Compound	Space group	Case	Theory	Remark	Result
BN	No. 216	glide on (111) with slip vector 1/6[11-2], in the glide set, with 2×10²⁰ free electrons per cm³	HSE06 on r²SCAN geometries	not checked against measurements	unstable stacking-fault energy, relaxed only along the normal 3662 mJ/m²; GSFE at full slip (normal relaxation only) 219 mJ/m²
SiC	F-43m	slip by 1/6[11-2] on (111), in the glide set, under 2% compressive biaxial strain in the plane	PBEsol on r²SCAN geometries	not checked against measurements	unstable stacking-fault energy, relaxed only along the normal 3181 mJ/m²; GSFE at full slip (normal relaxation only) -23.5 mJ/m²
GaAs	P63mc	slip by 1/3[-12-10] on (10-10), between atomic planes 1.15 Å apart, between its closer planes	PBEsol on r²SCAN geometries	not checked against measurements	unstable stacking-fault energy, relaxed only along the normal 1768 mJ/m²
WC	No. 187	glide on (01-11) with slip vector 1/3[2-1-10]	RPBE on r²SCAN geometries	not checked against measurements	unstable stacking-fault energy, relaxed only along the normal 3304 mJ/m²
Hf	No. 194	glide on (10-11) with slip vector 1/3[-12-10]	LDA on r²SCAN geometries	not checked against measurements	unstable stacking-fault energy, also relaxed sideways 781 mJ/m²
ZnS	P63mc	slip by 1/3[2-1-10] on (0001), in the shuffle set	PBEsol on r²SCAN geometries	not checked against measurements	unstable stacking-fault energy, also relaxed sideways 809 mJ/m²
Rh	No. 225	glide on (001) with slip vector 1/2[110]	PBEsol on r²SCAN geometries	not checked against measurements	unstable stacking-fault energy, relaxed only along the normal 1198 mJ/m²
AlSb	No. 216	glide on (111) with slip vector 1/2[1-10], in the shuffle set, with 10×10²⁰ free electrons per cm³	PBEsol on r²SCAN geometries	not checked against measurements	unstable stacking-fault energy, also relaxed sideways 477 mJ/m²
BP	No. 216	glide on (111) with slip vector 1/2[1-10], in the glide set	PBEsol on r²SCAN geometries	not checked against measurements	unstable stacking-fault energy, relaxed only along the normal 7091 mJ/m²
InP	No. 216	glide on (111) with slip vector 1/2[1-10], in the shuffle set, under 3% compressive strain along the plane's normal, counting the work against that constant stress	HSE06 on r²SCAN geometries	not checked against measurements	unstable stacking-fault energy, also relaxed sideways 890 mJ/m²
NiAl	No. 221	slip on (110) with slip vector [001], under 3% compressive strain along the plane's normal, counting the work against that constant stress	r²SCAN	not checked against measurements	unstable stacking-fault energy, relaxed only along the normal 1821 mJ/m²; normalised shear displacement at the peak of the γ-line, out-of-plane relaxation only 0.5; peak restoring shear stress from the GSFE curve, normal-only relaxation 20.65 GPa
Ge	No. 227	glide on (111) with slip vector 1/2[1-10], in the shuffle set	r²SCAN	not checked against measurements	unstable stacking-fault energy, relaxed only along the normal 1513 mJ/m²; normalised shear displacement at the peak of the γ-line, out-of-plane relaxation only 0.5; peak restoring shear stress from the GSFE curve, normal-only relaxation 12.86 GPa
InSb	F-43m	slip by 1/2[1-10] on (111), in the shuffle set	PBEsol on r²SCAN geometries	not checked against measurements	unstable stacking-fault energy, relaxed only along the normal 617 mJ/m²
Ga2O3	No. 167	glide on (01-12) with slip vector 1/3[20-2-1], between atomic planes 1.43 Å apart	PBEsol on r²SCAN geometries	not checked against measurements	unstable stacking-fault energy, relaxed only along the normal 3265 mJ/m²
Be	No. 194	glide on (0001) with slip vector 1/3[2-1-10]	RPBE on r²SCAN geometries	not checked against measurements	unstable stacking-fault energy, also relaxed sideways 804 mJ/m²
NiSi2	No. 225	slip on (001) with slip vector [100], between atomic planes 1.31 Å apart, under 3% compressive strain along the plane's normal, counting the work against that constant stress	RPBE on r²SCAN geometries	not checked against measurements	unstable stacking-fault energy, relaxed only along the normal 1603 mJ/m²
ZnSe	No. 216	glide on (111) with slip vector 1/6[11-2], in the glide set	LDA on r²SCAN geometries	not checked against measurements	unstable stacking-fault energy, relaxed only along the normal 821 mJ/m²; GSFE at full slip (normal relaxation only) 22.7 mJ/m²
PbS	Fm-3m	slip by 1/2[1-10] on (110)	HSE06 on r²SCAN geometries	not checked against measurements; the crystal is soft or unstable, so it depends on the cell's height	unstable stacking-fault energy, relaxed only along the normal 310 mJ/m²
BAs	No. 216	glide on (111) with slip vector 1/2[1-10], in the shuffle set, under 2% compressive biaxial strain in the plane	r²SCAN	not checked against measurements	unstable stacking-fault energy, also relaxed sideways 2956 mJ/m²; normalized displacement at the GSFE curve maximum, with sideways relaxation also allowed 0.5
GaSb	No. 216	glide on (111) with slip vector 1/2[1-10], in the shuffle set, under 2% tensile biaxial strain in the plane	LDA on r²SCAN geometries	not checked against measurements	unstable stacking-fault energy, also relaxed sideways 859 mJ/m²
ZnTe	No. 216	glide on (111) with slip vector 1/6[11-2], in the glide set, with 10×10²⁰ free holes per cm³	LDA on r²SCAN geometries	not checked against measurements	unstable stacking-fault energy, relaxed only along the normal 615 mJ/m²; GSFE at full slip (normal relaxation only) 23.4 mJ/m²
MoSi2	I4/mmm	slip by [100] on (013), between atomic planes 2.00 Å apart	RPBE on r²SCAN geometries	not checked against measurements	unstable stacking-fault energy, relaxed only along the normal 2780 mJ/m²
HfN	No. 225	glide on (110) with slip vector 1/2[1-10]	LDA on r²SCAN geometries	not checked against measurements	unstable stacking-fault energy, relaxed only along the normal 1570 mJ/m²
Ni2Si	No. 62	slip on (101) with slip vector [010], between atomic planes 0.77 Å apart, axes b < a < c	r²SCAN	not checked against measurements	unstable stacking-fault energy, relaxed only along the normal 1842 mJ/m²; normalised shear displacement at the peak of the γ-line, out-of-plane relaxation only 0.5; peak restoring shear stress from the GSFE curve, normal-only relaxation 20.68 GPa
Sn	I41/amd	slip by [001] on (110)	LDA on r²SCAN geometries	not checked against measurements	unstable stacking-fault energy, relaxed only along the normal 265 mJ/m²
InAs	No. 216	glide on (111) with slip vector 1/2[1-10], in the shuffle set, under 2% tensile biaxial strain in the plane	HSE06 on r²SCAN geometries	not checked against measurements; the cell has little or no gap	unstable stacking-fault energy, also relaxed sideways 861 mJ/m²
Si	No. 227	glide on (111) with slip vector 1/2[1-10], in the shuffle set, under 2% tensile biaxial strain in the plane	r²SCAN	not checked against measurements	unstable stacking-fault energy, also relaxed sideways 1825 mJ/m²; normalized displacement at the GSFE curve maximum, with sideways relaxation also allowed 0.5
ZnO	No. 186	glide on (0001) with slip vector 1/3[1-100], in the glide set, under 2% compressive biaxial strain in the plane	r²SCAN	not checked against measurements	unstable stacking-fault energy, relaxed only along the normal 1077 mJ/m²; normalised shear displacement at the peak of the γ-line, out-of-plane relaxation only 0.5; peak restoring shear stress from the GSFE curve, normal-only relaxation 19.22 GPa; GSFE at full slip (normal relaxation only) 48.2 mJ/m²
CaF2	Fm-3m	slip by 1/2[1-10] on (111), between atomic planes 1.57 Å apart	HSE06 on r²SCAN geometries	not checked against measurements	unstable stacking-fault energy, relaxed only along the normal 796 mJ/m²
NbC	No. 225	glide on (111) with slip vector 1/6[-1-12]	RPBE on r²SCAN geometries	not checked against measurements	unstable stacking-fault energy, relaxed only along the normal 1505 mJ/m²; GSFE at full slip (normal relaxation only) 708 mJ/m²
Au	No. 225	glide on (111) with slip vector 1/6[11-2]	RPBE on r²SCAN geometries	not checked against measurements	unstable stacking-fault energy, relaxed only along the normal 66.1 mJ/m²; GSFE at full slip (normal relaxation only) 25.5 mJ/m²
Ru	No. 194	glide on (10-10) with slip vector 1/3[-12-10]	PBEsol on r²SCAN geometries	not checked against measurements	unstable stacking-fault energy, relaxed only along the normal 1260 mJ/m²